When C11b Ti2Pd (-1.5% (110) biaxial strain) is calculated with hybrid DFT (HSE06), the calculated band gap is 0.00 eV.

When FeCoSn4 in I422 is calculated with DFT (LDA), the calculated band gap is 0.00 eV.

We ran HSEsol on dolomite-type SrMgC2O6 and found that its calculated band gap is 7.00 eV.

When Ba3Sr4O7 in Immm (-3.6% uniaxial strain along [001], other dimensions held) is calculated with PBEsol0+SOC, the calculated band gap is 4.31 eV.

Measurements on BaAu5 (P6/mmm) find a band gap of 0 eV (a metal, no gap). When BaAu5 in P6/mmm is calculated with hybrid DFT (HSE06), the calculated band gap is 0.00 eV.

We ran hybrid DFT (HSE06) on HfV2C2N in P3m1 (on the lattice of HfTi2C2N) and found that its calculated band gap is 0.00 eV.

We ran WC on MoSn2 in I4/mcm and found that its calculated band gap is 0.00 eV.

We ran LMBJ on In2SbBi in P-4m2 and found that its calculated band gap is 0.00 eV.